GaInSe3 in Cm, bands: hse06, direction: fastest, kelvin: 300, field: 100, length: 50
functional: ensemble Monte Carlo (on r²SCAN's valleys corrected by HSE06)
maximum electron drift velocity: 1.47 10⁷ cm/s
field required for 90% of maximum electron velocity: 22 kV/cm
electron peak-velocity field: 29 kV/cm
electron drift velocity reduction from E_peak to 2E_peak: 27 %
electron drift velocity under an applied field of 100 kV/cm: 0.82 10⁷ cm/s
mean electron energy ⟨E⟩ (F = 100 kV/cm): 0.735 eV